First-principles data

formula; space group; case; functional; remark; result
amorphous In-Zn mixed oxide with a molar In-to-Zn ratio of 2:1; -; "O atom (bonded to 1 In and 3 Zn; 3.74 Å from the defect) at an O vacancy (charge +2; the missing O was bonded to 1 In and 3 Zn; nearest metals Zn at 1.8 Å, Zn at 2.0 Å, In at 2.7 Å, Zn at 2.7 Å and In at 3.3 Å)"; r2SCAN meta-GGA; "not checked against measurements; a learned potential made the glass; without the cell's charged background, about 0.2 eV higher per unit of positive charge; with the core hole its sign may differ"; "initial-state contribution to the O 1s binding energy shift from the average over O atoms in the defect-free film 0.20 eV; O 1s binding energy shift in the initial-state approximation, relative to the same atom without the defect 0.24 eV"
substitutional Nb at the Si site 3.8 Å below the Co/Si-terminated CoSi2(110) surface; -; -; rev-vdW-DF2; this method missed its lab check on pure metals; E_f(Nb_Si) with respect to solid Nb and Si 0.45 eV
Mo2C; Pbcn; N trapped at a vacancy of C, N next to 6 Mo; r2SCAN meta-GGA; -; "lowest of the three local vibrational mode energies of N (host atoms fixed) 58 meV; N LVM energy (middle of 3 modes, fixed host) 66 meV; highest of the three localised-mode energies of nitrogen (frozen host) 66 meV"
beta-gallium oxide; -; aluminum–germanium defect pair (Al(Ga)–Ge(Ga)), defect charge +1, Ga sites with CN = 6 (host Ga–O 1.94–2.07 Å) and CN = 4 (host Ga–O 1.84–1.87 Å); r2SCAN meta-GGA; -; "q_Bader(O) for one atom 3.0 Å from the defect center -1.29 e; q_Bader(O) for one atom 3.1 Å from the defect center -1.30 e; q_Bader(O) for one atom 3.6 Å from the defect center -1.39 e; q_Bader(Ga) for one atom 4.0 Å from the defect center 2.00 e; q_Bader(Ga) for one atom 4.1 Å from the defect center 1.91 e; q_Bader(Ga) for one atom 4.3 Å from the defect center 2.00 e"
pre-reactive complex of the abstraction W(CH3)6 + Cl → W(CH2)(CH3)5 + HCl in the gas phase; -; calculated as a doublet; r²SCAN-D4//ωB97X-D3(BJ); not checked against measurements; relative enthalpy at 298 K (vs. separated reactants) -69.6 kJ mol⁻¹
baddeleyite-type hafnium oxide; -; osmium incorporated on the hafnium sublattice (Os(Hf)), charge +3, spin 1/2, about C1 symmetry, nucleus: Os with 7 O at 1.83 to 2.16 Å, part of the defect and with the most spin; HSE06 hybrid DFT; "transition-metal guests' couplings missed their lab check; the orbital term is left out, and may be large; the isotropic part lacks core polarization; in a test radical the isotropic part was over 25% off the all-electron value"; Os-189 anisotropic HFCC b (A∥ = a + 2b) 79.8 MHz
Si vacancy near the interface of a pseudomorphically strained Si layer on Si0.75Ge0.25(001); -; 2.0 Å into the Si from interface 1, at a site bonded to 4 Si, Fermi level at the VBM of Si0.75Ge0.25, against Si; r2SCAN meta-GGA; "one site in one model; not checked against measurements"; E_f (q = -2) 4.81 eV
B diffusion along the (11-23)[1-100] symmetric tilt grain boundary in hcp Ru; -; -; r2SCAN meta-GGA; this method missed its lab check; "interstitial B migration energy along [1-100] 1.25 eV; interstitial B migration energy along [11-2-2] 1.56 eV"